Calculated properties

ordered Sb2TeSe0.25S1.75 [Pm]; LDA (remark: doubtful: it includes the strain energy of another functional's geometry); energy of mixing from Sb8Se5S7 and Sb8Te5S7 in the Pm structure: -1.025 meV/atom
ordered Sb2Te0.25SeS1.75 [Pm]; PBE+D3(BJ); energy of mixing from Sb8Se5S7 and Sb8Te5S7 in the Pm structure: 1.561 meV/atom